Simulation summary

compound & case & method & remark & quadrupole coupling C_Q of ¹⁷O [MHz] & field-gradient asymmetry η \\
\hline
amorphous InGaZnO4 (cooled at 270 K/ps) & O atom (bonded to 1 In and 2 Ga; 3.24 Å from the defect) at interstitial H (charge -1; as a hydroxyl; nearest metals Ga at 2.3 Å, Ga at 2.8 Å, In at 3.3 Å, In at 3.3 Å and In at 3.6 Å) & DFT (r2SCAN) & such values missed their lab check; a learned potential made the glass; metals trap two of the electrons, and in HSE06 such forms are almost never as stable as charge +1 & 6.41 & 0.31 \\